Task: estimate the r2SCAN meta-GGA result for a (100)-oriented film of CuBiO₃ (about 10 Å thick (on the ordered crystal's own axes), with Sb for the outermost Bi).
Answer: density of states N(E) averaged over approximately EF ± 0.2 eV 0.310 states/eV per atom

Task: estimate the DFT-LDA result for LaY₂ScIn₄ in R3̄m.
Answer: density of states N(E) averaged over approximately EF ± 0.2 eV 0.655 states/eV per atom

Q: What does DFT-LDA give for a (101)-oriented surface of ThCr2Si2-type LaCo₂P₂ (10.6 Å film)?
A: The density of states N(E) averaged over approximately EF ± 0.2 eV is 0.819 states/eV per atom and the largest local spin magnetic moment μ_spin is 0.000 μ_B.

Q: What does HSE06 hybrid DFT give for the (110) surface of Y5Bi4S in I4/m (20.4 Å film)?
A: The density of states N(E) averaged over approximately EF ± 0.2 eV is 0.251 states/eV per atom.

Q: What does r2SCAN meta-GGA give for a (112̄0)-oriented surface of NiAs-type TiS (14.4 Å film)?
A: The density of states N(E) averaged over approximately EF ± 0.2 eV is 0.719 states/eV per atom.

Task: estimate the GGA-PBEsol result for Hf₆AuAs₂ in P6̄2m.
Answer: density of states N(E) averaged over approximately EF ± 0.2 eV 0.585 states/eV per atom, isotropic shear modulus μ (Hill approximation) 71.12 GPa, VRH Young's modulus 183.6 GPa, elastic stiffness c11 240.1 GPa, elastic stiffness c12 101.4 GPa and elastic stiffness c13 110.5 GPa

Task: estimate the r2SCAN meta-GGA result for a (101)-oriented surface of Sc₂HfRu₃ in P4/mmm (9.1 Å film).
Answer: density of states N(E) averaged over approximately EF ± 0.2 eV 0.735 states/eV per atom

Q: What does vdW-DF3-opt2 give for a sheet of WReS4 in Pmmn (3 layers)?
A: The density of states N(E) averaged over approximately EF ± 0.2 eV is 0.450 states/eV per atom.